## the reaction AlH2(Me-amd)* → AlH2* + Me-amd* on Cu(111), Me-amd: N,N'-dimethylacetamidinate
optB88-vdW//rev-vdW-DF2 results
remark: the same calculation in rev-vdW-DF2 missed its lab check; DFT didn't follow the whole path; a reactant or product has no intact minimum
Ea,app (from the gas-phase reactant): -0.53 eV

## macedonite (PTO), Si_Pb
G₀W₀@r2SCAN + r2SCAN relaxation energies results
remark: a lower state may be missing; the host's gap is unsure; not converged with the cell's size; not checked against measurements
ε(+/0) − Ev: 3.05 eV

## elementary step CH₃NCC(CH₂)O* → CH₃NC* + CH₂CO* on Ni-terminated δ-phase Ni₂Si(100) (b < a < c setting)
rev-vdW-DF2 results
remark: not checked against measurements
energy of reaction with all species adsorbed separately: 0.20 eV

## adsorbed CH₂CHCCH on Mo(111)
RPBE//rev-vdW-DF2 results
remark: the same calculation in rev-vdW-DF2 missed its lab check
adsorption energy ΔE_ads (exothermic negative): -2.70 eV
E_form using CH₄ gas and H₂ gas as references: 4.42 eV